In2O3 in the Ia-3 structure with 3.12% substitution of In by Nb (9.5×10²⁰ cm⁻³) (periodically repeated neutral dopants, site with 6 O neighbors and point symmetry 2, r2SCAN lattice constants of the pristine host, no SOC) was studied in r²SCAN (remark: not checked against measurements; another form is close in energy, and other methods may prefer it), where its shift of the valence band maximum on doping, referenced to the host atomic cores equals -0.080 eV, its spectral weight PKm(k) of the valence band edge state equals 89 %, its Nb character at the top of the valence band equals 0.0 %, its dopant-induced CB edge shift (host-core reference) equals -0.001 eV, its Bloch character retained by the conduction band edge equals 98 % and its niobium character of the conduction band edge equals 0.5 %. ZnO (P63mc) with H on 2.08% of the O sites (8.8×10²⁰ cm⁻³) (periodic array of neutral dopants, at the undoped r2SCAN lattice, site symmetry 3m, no spin-orbit coupling) was studied in HSE06 on r²SCAN geometries (remark: not checked against measurements; another form is close in energy, and other methods may prefer it), where its shift of the valence band maximum on doping, referenced to the host atomic cores equals -0.040 eV, its spectral weight PKm(k) of the valence band edge state equals 92 %, its H character at the top of the valence band equals 0.0 %, its dopant-induced CB edge shift (host-core reference) equals 0.042 eV, its Bloch character retained by the conduction band edge equals 97 % and its hydrogen character of the conduction band edge equals 1.7 %. F-substituted R3m InGaZnO4 (O-site fraction 1.56%, dopant density 7.7×10²⁰ cm⁻³) (crystal with Ga and Zn in separate layers, periodic array of neutral dopants, site beside 1 Ga and 3 Zn, at the undoped r2SCAN lattice, site symmetry 3m, no spin-orbit coupling) was studied in TASK on r²SCAN geometries (remark: not checked against measurements; another form is close in energy, and other methods may prefer it), where its shift of the valence band maximum on doping, referenced to the host atomic cores equals -0.054 eV, its spectral weight PKm(k) of the valence band edge state equals 90 %, its F character at the top of the valence band equals 0.1 %, its dopant-induced CB edge shift (host-core reference) equals -0.072 eV, its Bloch character retained by the conduction band edge equals 99 % and its fluorine character of the conduction band edge equals 0.2 %. Within TASK on r²SCAN geometries, Zn-site-doped ZnO (P63mc, [In]/([In]+[Zn]) = 6.25%, N_In = 2.6×10²¹ cm⁻³) (periodically repeated neutral dopants, lattice constants fixed at the undoped r2SCAN values, no SOC) (remark: not checked against measurements) is found to have a shift of the valence band maximum on doping, referenced to the host atomic cores of -0.016 eV, a spectral weight PKm(k) of the valence band edge state of 87 %, an In character at the top of the valence band of 0.2 %, a dopant-induced CB edge shift (host-core reference) of -0.432 eV, a Bloch character retained by the conduction band edge of 95 % and an indium character of the conduction band edge of 12 %.